Within PBEsol, a neutral Zn vacancy in TiPtNiZn in I-4m2 (32-atom cell) (remark: doubtful: the average over energy may be far from the value at the Fermi level itself, and can even change the other way) is found to have an average DOS within approximately ±0.4 eV of the Fermi level of 0.513 states/eV per atom.
The Cd$_{Al}$ defect in Nb$_2$AlC MAX phase (substituted fraction x = 1/8) was studied in r2SCAN+SOC, where its average DOS within approximately ±0.4 eV of the Fermi level equals 0.364 states/eV per atom.
WRh$_3$ in C2/m, No. 12 was studied in SOGGA, where its average DOS within approximately ±0.4 eV of the Fermi level equals 0.734 states/eV per atom.
Within HSE06, CaLa$_{13}$Zr$_2$ in Amm2, No. 38 (middle impurity pair) is found to have an average DOS within approximately ±0.4 eV of the Fermi level of 1.225 states/eV per atom.
Within MS-PBEl, Hf6TiMoC6N2 in Imm2 is found to have an average DOS within approximately ±0.4 eV of the Fermi level of 0.289 states/eV per atom and an excess enthalpy over a mechanical mixture of Amm2 Hf$_3$MoC$_3$N and Amm2 Hf$_3$TiC$_3$N of 1.466 meV per atom.
Within vdW-DF-cx, Mg$_3$Y$_3$PdCuGa in P$\bar{6}$, No. 174 is found to have an average DOS within approximately ±0.4 eV of the Fermi level of 0.739 states/eV per atom.
Within PBEsol, the V$_{N}$[0] defect (site 6 of 7) in Ga$_2$Al$_6$N$_7$P in P3m1, No. 156 (48 atoms/cell) is found to have an average DOS within approximately ±0.4 eV of the Fermi level of 0.124 states/eV per atom.
Within r²SCAN, Ir substituting for Rh (site 3 of 3) in LaRh3 in C2/m (1 in 27) is found to have an average DOS within approximately ±0.4 eV of the Fermi level of 0.919 states/eV per atom.